Simulation summary

compound & system & theory & remark & result \\
\hline
the reaction N2H4* → 2 NH2* on Rh(111) precovered with 11.9 F per nm² & 1.01 nm² cell & rev-vdW-DF2 & this method missed its lab check on clean surfaces' barriers; any barrier to entering the layer is left out & energy of the transition state relative to the gas-phase reactant -1.10 eV \\
RuCl2(CO)3* → RuCl(CO)3* + Cl* over RuSi(110) in the CsCl structure type, Ru/Si-terminated, carrying 6.2 CH3/nm² & 0.97 nm² of surface per periodic cell & r²SCAN+rVV10//rev-vdW-DF2 & the same calculation in rev-vdW-DF2 missed its lab check on clean surfaces' barriers; the barrier may be too high, as the path starts above the reactants' lowest state; the saddle has no imaginary mode on a rigid slab; the surface itself rearranges; the layer rearranges into a higher form than its reference, and a lower one may exist & energy of the transition state relative to the gas-phase reactant -1.22 eV; energy of the transition state less that on the clean surface, both relative to the gas 1.88 eV \\
H$_2$O* dissociation into OH* and H* on Si-terminated Mo$_3$Si(110) with 17.7 preadsorbed O atoms per nm² & simulation cell of 1.35 nm² in the surface plane & r²SCAN+rVV10//rev-vdW-DF2 & the same calculation in rev-vdW-DF2 missed its lab check on clean surfaces' barriers; the layer has a lower arrangement that the search missed; the barrier may be far too high, as the path may not begin at the reactant's lowest pose; the surface itself rearranges; counts from the reactant's rearranged layer; the top may be too high, as its layer is in a higher form than the reactant's; may include a further rebuilding of the surface; only an estimate, as no saddle converged & energy of the transition state relative to the gas-phase reactant 0.95 eV; energy of the transition state less that on the clean surface, both relative to the gas 0.63 eV \\
HCOOH* → CHOH* + O* on Ir(111) at a MeCp precoverage of 1.9 nm⁻² & simulation cell of 1.61 nm² in the surface plane & r²SCAN+rVV10//rev-vdW-DF2 & the same calculation in rev-vdW-DF2 missed its lab check on clean surfaces' barriers; any barrier to entering the layer is left out & energy of the transition state relative to the gas-phase reactant -0.08 eV \\